Simulation summary

According to PBEsol, Sr6AsN (#12) has a Debye temperature derived from elastic moduli of 180.5 K. According to BEEF-vdW, intermetallic Nb2Co (#140) (remark: without LO-TO splitting) has a maximum zone-center phonon frequency (no LO-TO splitting) of 312 1/cm. According to r²SCAN, rubidium calcium thorium oxide (Rb2CaThO4) (#10) (+1.2% (010) biaxial strain) has a largest Th–ligand distance in the first coordination shell of 2.383 Å and a strain along the (010) plane normal of -0.584 %. According to PBEsol, alpha-magnesium sulfate (at p = 5 GPa) has a Debye temperature derived from elastic moduli of 654.9 K. At the PBEsol level, SrPbC4N4S4 (#5) shows a Debye temperature derived from elastic moduli of 258.1 K. According to r2SCAN+SOC, vanadium carbide (VC2) (#191) (constrained to the VB2 lattice) has an electronic density of states near the Fermi level (within about 0.2 eV) of 0.713 states/eV per atom, a largest local spin magnetic moment μ_spin of 0.789 μ_B and a largest magnitude of the atomic orbital moment μ_L of 0.014 μ_B. At the AK13 level, ThOsH6 (R-3m) (at 4 GPa) shows an average high-frequency dielectric constant of 7.790, a polarization-averaged long-wavelength refractive index of 2.791 and an optical birefringence (extraordinary minus ordinary) of 0.090. At the HSE06 level, Zr2TiIr2In3 (Amm2) (remark: doubtful) shows an electronic density of states near the Fermi level (within about 0.2 eV) of 0.183 states/eV per atom. At the optB88-vdW level, SnSi2CGe2 (#44) shows a frequency of the lowest Γ-point optical mode (negative values denote imaginary frequencies) of 60.73 1/cm. According to mBJ, CdMgSTe (#25) (-0.75% (100) biaxial strain) has a calculated minimum direct band gap of 2.059 eV. At the DD-r2SCANH level, orthorhombic WSnO4 (+1.5% biaxial (001) strain at constant perpendicular cell length) shows a calculated minimum direct band gap of 2.958 eV. Experimentally, unstrained WSnO4 (β, P213) has an optical gap of 2.91 eV (powder, microcubes). At the HISS+SOC level, LaAu2Zn2 (I4/mmm) (+1% uniaxial strain along [001]) shows an electronic density of states near the Fermi level (within about 0.2 eV) of 0.463 states/eV per atom, a ΔE vs. the undeformed cell of 0.359 meV atom⁻¹ and a uniaxial stress (+ tensile, − compressive) of 0.554 GPa.